Computed values

Crystal; Space group; System; Method; Result
Pd2Te2SeS; -; B on the Se site (BSe) in a sheet, 1 in every 4 substituted; r2SCAN; D(E) averaged from about 0.4 eV below to about 0.4 eV above E_F 0.429 states/eV per atom
Ni3Sn4; R-3m; neutral Ni-on-Sn antisite (6-fold site), 28-atom cell; r2SCAN; D(E) averaged from about 0.4 eV below to about 0.4 eV above E_F 0.489 states/eV per atom
fluorite-type platinum dialuminide; Fm-3m; Cr on the Pt site (CrPt), 1 in every 8 substituted; HSE06; "D(E) averaged from about 0.4 eV below to about 0.4 eV above E_F 0.357 states/eV per atom; spin polarization around the Fermi energy -4.59 %; total spin magnetic moment of the cell 5.178 Bohr magnetons; largest on-site spin moment 4.039 Bohr magnetons"
rhombohedral BaAu2Sn; R-3m; Cu on the Au site (CuAu), 1 in every 16 substituted; r2SCAN; D(E) averaged from about 0.4 eV below to about 0.4 eV above E_F 0.411 states/eV per atom
D024 ZrPt3; -; Y on the Zr site (YZr) (site 2 of 2), 1 in every 8 substituted; WC; D(E) averaged from about 0.4 eV below to about 0.4 eV above E_F 0.338 states/eV per atom
tetragonal Fe6Pt3PdNi2; P4/mmm; -; LDA; "D(E) averaged from about 0.4 eV below to about 0.4 eV above E_F 0.985 states/eV per atom; spin polarization around the Fermi energy -24.13 %; largest on-site spin moment 2.639 Bohr magnetons"
orthorhombic Sr4Pt3Ga; Pmm2; neutral Sr vacancy (VSr) (next to 2 Ga and 5 Pt), supercell size: 32 atoms; PBEsol; D(E) averaged from about 0.4 eV below to about 0.4 eV above E_F 0.461 states/eV per atom
orthorhombic LaAl; Cmcm; Cd on the Al site (CdAl) (4-fold site), 25% Cd substitution; r2SCAN-L; D(E) averaged from about 0.4 eV below to about 0.4 eV above E_F 0.726 states/eV per atom